transition-state theory with Eckart tunneling on ωB97M-V//ωB97X-D3(BJ) predicts that the gas-phase proton-transfer reaction RuCl₂(CO)₃ + N₂H₄ → Ru(NH₂NH)Cl(CO)₃ + HCl (remark: this method missed its lab check on rates; overstated, as the saddle lies below the reactants; the pair may be trapped as a complex) has a log10 of the reaction efficiency k/k_coll at 100 °C in the high-pressure limit of -1.4, a log10 of the reaction efficiency k/k_coll at 200 °C in the high-pressure limit of -2.2, a log10 of the reaction efficiency k/k_coll at 300 °C in the high-pressure limit of -2.8 and a log10 of the reaction efficiency k/k_coll at 400 °C in the high-pressure limit of -3.2.
transition-state theory with Eckart tunneling on ωB97M-V//ωB97X-D3(BJ) predicts that the gas-phase protolysis MoHCp2(OH) + H2O → MoCp2(OH)2 + H2 (remark: this method missed its lab check on rates) has a log10 of the reaction efficiency k/k_coll at 100 °C in the high-pressure limit of -30.6, a log10 of the reaction efficiency k/k_coll at 200 °C in the high-pressure limit of -25.1, a log10 of the reaction efficiency k/k_coll at 300 °C in the high-pressure limit of -21.4 and a log10 of the reaction efficiency k/k_coll at 400 °C in the high-pressure limit of -18.8.
transition-state theory with Eckart tunneling on ωB97M-V//ωB97X-D3(BJ) gives the gas-phase oxidative addition Ir(Me-amd)(CO)2 + HI → IrH(Me-amd)I(CO)2 (Me-amd: N,N'-dimethylacetamidinate) (remark: this method missed its lab check on rates; overstated, as the saddle lies below the reactants; may be far slower at low pressure) a log10 of the reaction efficiency k/k_coll at 100 °C in the high-pressure limit of -4.9, a log10 of the reaction efficiency k/k_coll at 200 °C in the high-pressure limit of -4.9, a log10 of the reaction efficiency k/k_coll at 300 °C in the high-pressure limit of -4.8 and a log10 of the reaction efficiency k/k_coll at 400 °C in the high-pressure limit of -4.8.
transition-state theory with Eckart tunneling on ωB97M-V//ωB97X-D3(BJ) predicts that the gas-phase oxidative addition Rh(hfac)(CO)₂ + NH₃ → RhH(hfac)(NH₂)(CO)₂, hfac = 1,1,1,5,5,5-hexafluoropentane-2,4-dionate (hfac: hexafluoroacetylacetonate) (remark: this method missed its lab check on rates; may be far slower at low pressure) has a log10 of the reaction efficiency k/k_coll at 100 °C in the high-pressure limit of -27.2, a log10 of the reaction efficiency k/k_coll at 200 °C in the high-pressure limit of -22.4, a log10 of the reaction efficiency k/k_coll at 300 °C in the high-pressure limit of -19.2 and a log10 of the reaction efficiency k/k_coll at 400 °C in the high-pressure limit of -16.9.
transition-state theory with Eckart tunneling on ωB97M-V//ωB97X-D3(BJ) predicts that the gas-phase protolysis SiH(N(CH3)2)3 + HI → SiI(N(CH3)2)3 + H2 (remark: this method missed its lab check on rates; a far lower saddle may exist) has a log10 of the reaction efficiency k/k_coll at 100 °C in the high-pressure limit of -20.1, a log10 of the reaction efficiency k/k_coll at 200 °C in the high-pressure limit of -16.9, a log10 of the reaction efficiency k/k_coll at 300 °C in the high-pressure limit of -14.7 and a log10 of the reaction efficiency k/k_coll at 400 °C in the high-pressure limit of -13.2.
transition-state theory with Eckart tunneling on ωB97M-V//ωB97X-D3(BJ) gives the gas-phase reaction MoO2(acac)2 + SiH(NH2)3 → MoH(O)(OSi(NH2)3)(acac)2 (second reactant: a molecular model of a hydride on nitride; surface modeled: silicon nitride; acac: acetylacetonate) (remark: not checked against measurements) a log10 of the reaction efficiency k/k_coll at 100 °C in the high-pressure limit of -19.1, a log10 of the reaction efficiency k/k_coll at 200 °C in the high-pressure limit of -16.6, a log10 of the reaction efficiency k/k_coll at 300 °C in the high-pressure limit of -15.0 and a log10 of the reaction efficiency k/k_coll at 400 °C in the high-pressure limit of -13.9.
transition-state theory with Eckart tunneling on ωB97M-V//ωB97X-D3(BJ) gives the gas-phase proton-transfer reaction In(CH₃)₃ + CH₃CH₂OH → In(CH₃CH₂O)(CH₃)₂ + CH₄ (remark: this method missed its lab check on rates) a log10 of the reaction efficiency k/k_coll at 100 °C in the high-pressure limit of -9.9, a log10 of the reaction efficiency k/k_coll at 200 °C in the high-pressure limit of -9.1, a log10 of the reaction efficiency k/k_coll at 300 °C in the high-pressure limit of -8.5 and a log10 of the reaction efficiency k/k_coll at 400 °C in the high-pressure limit of -8.1.
transition-state theory with Eckart tunneling on ωB97M-V//ωB97X-D3(BJ) predicts that the gas-phase ligand exchange SiH2I2 + Al(N(CH3)2)3 → SiHI2N(CH3)2 + AlH(N(CH3)2)2 (remark: not checked against measurements; part of the path wasn't followed, so the barrier may be higher; a far lower saddle may exist; overstated, as the saddle lies below the reactants) has a log10 of the reaction efficiency k/k_coll at 100 °C in the high-pressure limit of -5.4, a log10 of the reaction efficiency k/k_coll at 200 °C in the high-pressure limit of -5.6, a log10 of the reaction efficiency k/k_coll at 300 °C in the high-pressure limit of -5.7 and a log10 of the reaction efficiency k/k_coll at 400 °C in the high-pressure limit of -5.8.
transition-state theory with Eckart tunneling on ωB97M-V//ωB97X-D3(BJ) predicts that the gas-phase ligand exchange Rh(C2H4)2(acac) + AlCl3 → Rh(C2H4)2Cl + Al(acac)Cl2 (acac: acetylacetonate) (remark: not checked against measurements; overstated, as the saddle lies below the reactants; another path may be far faster) has a log10 of the reaction efficiency k/k_coll at 100 °C in the high-pressure limit of -1.0, a log10 of the reaction efficiency k/k_coll at 200 °C in the high-pressure limit of -2.0, a log10 of the reaction efficiency k/k_coll at 300 °C in the high-pressure limit of -2.7 and a log10 of the reaction efficiency k/k_coll at 400 °C in the high-pressure limit of -3.1.
transition-state theory with Eckart tunneling on ωB97M-V//ωB97X-D3(BJ) predicts that the gas-phase protolysis Ti(CH3)2Cp2 + HCl → Ti(CH3)Cp2Cl + CH4 (remark: this method missed its lab check on rates) has a log10 of the reaction efficiency k/k_coll at 100 °C in the high-pressure limit of -7.2, a log10 of the reaction efficiency k/k_coll at 200 °C in the high-pressure limit of -6.8, a log10 of the reaction efficiency k/k_coll at 300 °C in the high-pressure limit of -6.5 and a log10 of the reaction efficiency k/k_coll at 400 °C in the high-pressure limit of -6.2.
transition-state theory with Eckart tunneling on ωB97M-V//ωB97X-D3(BJ) gives the gas-phase proton-transfer reaction TiI₄ + CH₃SH → Ti(CH₃S)I₃ + HI (remark: this method missed its lab check on rates) a log10 of the reaction efficiency k/k_coll at 100 °C in the high-pressure limit of -15.3, a log10 of the reaction efficiency k/k_coll at 200 °C in the high-pressure limit of -13.0, a log10 of the reaction efficiency k/k_coll at 300 °C in the high-pressure limit of -11.4 and a log10 of the reaction efficiency k/k_coll at 400 °C in the high-pressure limit of -10.3.
transition-state theory with Eckart tunneling on ωB97M-V//ωB97X-D3(BJ) predicts that the gas-phase proton-transfer reaction WCl₅F + HF → WCl₄F₂ + HCl (remark: this method missed its lab check on rates) has a log10 of the reaction efficiency k/k_coll at 100 °C in the high-pressure limit of -13.9, a log10 of the reaction efficiency k/k_coll at 200 °C in the high-pressure limit of -11.8, a log10 of the reaction efficiency k/k_coll at 300 °C in the high-pressure limit of -10.5 and a log10 of the reaction efficiency k/k_coll at 400 °C in the high-pressure limit of -9.5.
transition-state theory with Eckart tunneling on ωB97M-V//ωB97X-D3(BJ) gives the gas-phase abstraction Rh(EtCp)(cod) + H → Rh(cyclo[CH2CH2CHCHCH2CHCHCH])(EtCp) + H2 (cod: 1,5-cyclooctadiene) (remark: not checked against measurements) a log10 of the reaction efficiency k/k_coll at 100 °C in the high-pressure limit of -4.3, a log10 of the reaction efficiency k/k_coll at 200 °C in the high-pressure limit of -3.9, a log10 of the reaction efficiency k/k_coll at 300 °C in the high-pressure limit of -3.6 and a log10 of the reaction efficiency k/k_coll at 400 °C in the high-pressure limit of -3.4.
transition-state theory with Eckart tunneling on ωB97M-V//ωB97X-D3(BJ) gives the protolysis of CpIn by HBr in the gas phase, giving InBr and cyclopentadiene (remark: this method missed its lab check on rates) a log10 of the reaction efficiency k/k_coll at 100 °C in the high-pressure limit of -8.8, a log10 of the reaction efficiency k/k_coll at 200 °C in the high-pressure limit of -7.7, a log10 of the reaction efficiency k/k_coll at 300 °C in the high-pressure limit of -6.9 and a log10 of the reaction efficiency k/k_coll at 400 °C in the high-pressure limit of -6.4.
transition-state theory with Eckart tunneling on ωB97M-V//ωB97X-D3(BJ) gives the gas-phase reaction Hf(CH3O)(MeCp)2(CH3) + SiH(NH2)3 → HfH(MeCp)2(CH3) + Si(NH2)3(OCH3) (second reactant: a molecular model of a hydride on nitride; surface modeled: silicon nitride) (remark: not checked against measurements; part of the path wasn't followed, so the barrier may be higher) a log10 of the reaction efficiency k/k_coll at 100 °C in the high-pressure limit of -9.5, a log10 of the reaction efficiency k/k_coll at 200 °C in the high-pressure limit of -9.0, a log10 of the reaction efficiency k/k_coll at 300 °C in the high-pressure limit of -8.7 and a log10 of the reaction efficiency k/k_coll at 400 °C in the high-pressure limit of -8.5.
transition-state theory with Eckart tunneling on ωB97M-V//ωB97X-D3(BJ) gives the gas-phase silylation Ru(Me-amd)2(CO)2 + SiH2Cl2 → Ru(Me-amd)(SiHCl2)(CO)2 + HMe-amd (HMe-amd: N,N'-dimethylacetamidine, Me-amd: N,N'-dimethylacetamidinate) (remark: not checked against measurements; part of the path wasn't followed, so the barrier may be higher) a log10 of the reaction efficiency k/k_coll at 100 °C in the high-pressure limit of -14.2, a log10 of the reaction efficiency k/k_coll at 200 °C in the high-pressure limit of -12.7, a log10 of the reaction efficiency k/k_coll at 300 °C in the high-pressure limit of -11.7 and a log10 of the reaction efficiency k/k_coll at 400 °C in the high-pressure limit of -11.0.
transition-state theory with Eckart tunneling on ωB97M-V//ωB97X-D3(BJ) gives the exchange reaction SiH₂I₂(g) + AlI₃(g) → SiHI₃(g) + AlHI₂(g) (remark: not checked against measurements) a log10 of the reaction efficiency k/k_coll at 100 °C in the high-pressure limit of -16.7, a log10 of the reaction efficiency k/k_coll at 200 °C in the high-pressure limit of -14.6, a log10 of the reaction efficiency k/k_coll at 300 °C in the high-pressure limit of -13.3 and a log10 of the reaction efficiency k/k_coll at 400 °C in the high-pressure limit of -12.3.
transition-state theory with Eckart tunneling on ωB97M-V//ωB97X-D3(BJ) predicts that the gas-phase abstraction Ru(acac)3 + OH → Ru(CH3C(O)CHC(CH2)O)(acac)2 + H2O (acac: acetylacetonate) (remark: not checked against measurements; overstated, as the saddle lies below the reactants) has a log10 of the reaction efficiency k/k_coll at 100 °C in the high-pressure limit of -3.5, a log10 of the reaction efficiency k/k_coll at 200 °C in the high-pressure limit of -3.7, a log10 of the reaction efficiency k/k_coll at 300 °C in the high-pressure limit of -3.8 and a log10 of the reaction efficiency k/k_coll at 400 °C in the high-pressure limit of -3.9.
transition-state theory with Eckart tunneling on ωB97M-V//ωB97X-D3(BJ) predicts that the gas-phase proton-transfer reaction SiCl(CH₃)₂(NH₂) + NH₃ → SiCl(CH₃)(NH₂)₂ + CH₄ (remark: this method missed its lab check on rates) has a log10 of the reaction efficiency k/k_coll at 100 °C in the high-pressure limit of -28.4, a log10 of the reaction efficiency k/k_coll at 200 °C in the high-pressure limit of -23.6, a log10 of the reaction efficiency k/k_coll at 300 °C in the high-pressure limit of -20.4 and a log10 of the reaction efficiency k/k_coll at 400 °C in the high-pressure limit of -18.0.
transition-state theory with Eckart tunneling on ωB97M-V//ωB97X-D3(BJ) predicts that the gas-phase abstraction Sc(Me-amd)3 + H → Sc(CH3NC(CH3)NCH2)(Me-amd)2 + H2 (Me-amd: N,N'-dimethylacetamidinate) (remark: not checked against measurements) has a log10 of the reaction efficiency k/k_coll at 100 °C in the high-pressure limit of -3.3, a log10 of the reaction efficiency k/k_coll at 200 °C in the high-pressure limit of -3.0, a log10 of the reaction efficiency k/k_coll at 300 °C in the high-pressure limit of -2.8 and a log10 of the reaction efficiency k/k_coll at 400 °C in the high-pressure limit of -2.7.
transition-state theory with Eckart tunneling on ωB97M-V//ωB97X-D3(BJ) predicts that the gas-phase oxidative addition Mo(EtCp)2 + SiH4 → MoH(EtCp)2(SiH3) (remark: this method missed its lab check on rates; spin-contaminated; needs a change of spin, so may be far slower; another path, which needs no crossing of spins, may set the rate; may be far slower at low pressure) has a high-pressure-limit log₁₀(reaction efficiency per collision) on the singlet PES at 100 °C of -10.3, a high-pressure-limit log₁₀(reaction efficiency per collision) on the singlet PES at 200 °C of -9.0, a high-pressure-limit log₁₀(reaction efficiency per collision) on the singlet PES at 300 °C of -8.2 and a high-pressure-limit log₁₀(reaction efficiency per collision) on the singlet PES at 400 °C of -7.5.
transition-state theory with Eckart tunneling on ωB97M-V//ωB97X-D3(BJ) gives the gas-phase reaction WCl5 + Si(NH2)(OSiH3)3 → W(NHSi(OSiH3)3)Cl4 + HCl (second reactant: a molecular model of an amino group on oxide; surface modeled: silicon oxynitride) (remark: not checked against measurements; strong spin-orbit coupling is left out) a log10 of the reaction efficiency k/k_coll at 100 °C in the high-pressure limit of -7.7, a log10 of the reaction efficiency k/k_coll at 200 °C in the high-pressure limit of -7.6, a log10 of the reaction efficiency k/k_coll at 300 °C in the high-pressure limit of -7.6 and a log10 of the reaction efficiency k/k_coll at 400 °C in the high-pressure limit of -7.5.
transition-state theory with Eckart tunneling on ωB97M-V//ωB97X-D3(BJ) gives the gas-phase protolysis Ni(CH2CHCH2)2 + CH3CH2OH → Ni(CH2CHCH2)(CH3CH2O) + CH3CHCH2 (remark: this method missed its lab check on rates) a log10 of the reaction efficiency k/k_coll at 100 °C in the high-pressure limit of -12.3, a log10 of the reaction efficiency k/k_coll at 200 °C in the high-pressure limit of -10.9, a log10 of the reaction efficiency k/k_coll at 300 °C in the high-pressure limit of -9.9 and a log10 of the reaction efficiency k/k_coll at 400 °C in the high-pressure limit of -9.3.
transition-state theory with Eckart tunneling on ωB97M-V//ωB97X-D3(BJ) gives the exchange reaction SiH₂ClCH₃(g) + BH₃(g) → SiH₃Cl(g) + BH₂CH₃(g) (remark: not checked against measurements) a log10 of the reaction efficiency k/k_coll at 100 °C in the high-pressure limit of -13.0, a log10 of the reaction efficiency k/k_coll at 200 °C in the high-pressure limit of -11.3, a log10 of the reaction efficiency k/k_coll at 300 °C in the high-pressure limit of -10.2 and a log10 of the reaction efficiency k/k_coll at 400 °C in the high-pressure limit of -9.4.
transition-state theory with Eckart tunneling on ωB97M-V//ωB97X-D3(BJ) predicts that the gas-phase proton-transfer reaction AlH(CH₃)₂ + HBr → AlH(CH₃)Br + CH₄ (remark: this method missed its lab check on rates) has a log10 of the reaction efficiency k/k_coll at 100 °C in the high-pressure limit of -4.4, a log10 of the reaction efficiency k/k_coll at 200 °C in the high-pressure limit of -4.3, a log10 of the reaction efficiency k/k_coll at 300 °C in the high-pressure limit of -4.1 and a log10 of the reaction efficiency k/k_coll at 400 °C in the high-pressure limit of -4.0.
transition-state theory with Eckart tunneling on ωB97M-V//ωB97X-D3(BJ) predicts that the gas-phase reaction Al(CH3)3 + Si(OH)3(Si(OH)3) → Al(Si(OH)3)(CH3)2 + Si(OH)3(CH3) (second reactant: a molecular model of an oxygen vacancy, which is an Si-Si bond; surface modeled: silica) (remark: not checked against measurements; the pair has a much lower bound form, so the molecule may stay on the site instead; another of the model's groups binds in the highest saddle, which may lie too low) has a log10 of the reaction efficiency k/k_coll at 100 °C in the high-pressure limit of -12.0, a log10 of the reaction efficiency k/k_coll at 200 °C in the high-pressure limit of -11.1, a log10 of the reaction efficiency k/k_coll at 300 °C in the high-pressure limit of -10.5 and a log10 of the reaction efficiency k/k_coll at 400 °C in the high-pressure limit of -10.1.
transition-state theory with Eckart tunneling on ωB97M-V//ωB97X-D3(BJ) gives the gas-phase ligand exchange TaCp(CO)4 + AlCl3 → TaCl(CO)4 + AlCpCl2 (remark: not checked against measurements) a log10 of the reaction efficiency k/k_coll at 100 °C in the high-pressure limit of -19.7, a log10 of the reaction efficiency k/k_coll at 200 °C in the high-pressure limit of -15.3, a log10 of the reaction efficiency k/k_coll at 300 °C in the high-pressure limit of -12.8 and a log10 of the reaction efficiency k/k_coll at 400 °C in the high-pressure limit of -11.7.
transition-state theory with Eckart tunneling on ωB97M-V//ωB97X-D3(BJ) predicts that the exchange reaction NbCl₅(g) + GeH₄(g) → NbHCl₄(g) + GeH₃Cl(g) (remark: not checked against measurements) has a log10 of the reaction efficiency k/k_coll at 100 °C in the high-pressure limit of -15.8, a log10 of the reaction efficiency k/k_coll at 200 °C in the high-pressure limit of -13.2, a log10 of the reaction efficiency k/k_coll at 300 °C in the high-pressure limit of -11.5 and a log10 of the reaction efficiency k/k_coll at 400 °C in the high-pressure limit of -10.3.
transition-state theory with Eckart tunneling on ωB97M-V//ωB97X-D3(BJ) gives the gas-phase oxidative addition of CH₄ to Ir(CH₂CHCH₂)(CO)₃ to form IrH(CH₂CHCH₂)(CH₃)(CO)₃ (remark: this method missed its lab check on rates; may be far slower at low pressure) a log10 of the reaction efficiency k/k_coll at 100 °C in the high-pressure limit of -25.5, a log10 of the reaction efficiency k/k_coll at 200 °C in the high-pressure limit of -20.8, a log10 of the reaction efficiency k/k_coll at 300 °C in the high-pressure limit of -17.8 and a log10 of the reaction efficiency k/k_coll at 400 °C in the high-pressure limit of -15.6.
transition-state theory with Eckart tunneling on ωB97M-V//ωB97X-D3(BJ) predicts that the gas-phase oxidative addition of Si₂H₆ to IrH(PF₃)₃ to form IrH(SiH₃)₂(PF₃)₃ (remark: this method missed its lab check on rates; overstated, as the saddle lies below the reactants; may be far slower at low pressure) has a log10 of the reaction efficiency k/k_coll at 100 °C in the high-pressure limit of -5.3, a log10 of the reaction efficiency k/k_coll at 200 °C in the high-pressure limit of -5.5, a log10 of the reaction efficiency k/k_coll at 300 °C in the high-pressure limit of -5.5 and a log10 of the reaction efficiency k/k_coll at 400 °C in the high-pressure limit of -5.6.
transition-state theory with Eckart tunneling on ωB97M-V//ωB97X-D3(BJ) gives the gas-phase ligand exchange Rh(Me-amd)(CO)2 + Al(CH3)3 → Rh(CH3)(CO)2 + Al(Me-amd)(CH3)2 (Me-amd: N,N'-dimethylacetamidinate) (remark: not checked against measurements; one step's saddle wasn't found in DFT; overstated, as the saddle lies below the reactants; the pair may be trapped as a complex) a log10 of the reaction efficiency k/k_coll at 100 °C in the high-pressure limit of -0.1, a log10 of the reaction efficiency k/k_coll at 200 °C in the high-pressure limit of -1.0, a log10 of the reaction efficiency k/k_coll at 300 °C in the high-pressure limit of -1.9 and a log10 of the reaction efficiency k/k_coll at 400 °C in the high-pressure limit of -2.5.
transition-state theory with Eckart tunneling on ωB97M-V//ωB97X-D3(BJ) gives the gas-phase reaction Ru(EtCp)(dmpd) + Si(NH2)4 → Ru(EtCp)(NH2) + Si(NH2)3(CH(C(CH2)(CH3))2) (second reactant: a molecular model of an amino group; surface modeled: silicon nitride; dmpd: 2,4-dimethylpentadienyl) (remark: not checked against measurements; another of the model's groups binds in the highest saddle, which may lie too low) a log10 of the reaction efficiency k/k_coll at 100 °C in the high-pressure limit of -37.7, a log10 of the reaction efficiency k/k_coll at 200 °C in the high-pressure limit of -30.0, a log10 of the reaction efficiency k/k_coll at 300 °C in the high-pressure limit of -26.1 and a log10 of the reaction efficiency k/k_coll at 400 °C in the high-pressure limit of -23.3.